1. a-SiO$_2$ slab with 4.1 surface OH per nm², reaction O-H* + SiMe(NMe2)3 → O-SiMe(NMe2)2* + HNMe2 (SiMe(NMe2)3 = tris(dimethylamino)(methyl)silane), cell footprint 1.45 nm²: rev-vdW-DF2//r2SCAN+rVV10 (remark: r2SCAN+rVV10 missed its lab check on barriers; one patch of a glass that a learned potential made; the slab has a lower form) reaction barrier from the adsorbed state 0.76 eV, transition-state energy relative to the separated reactants -0.43 eV, largest step barrier relative to a minimum on the path 0.97 eV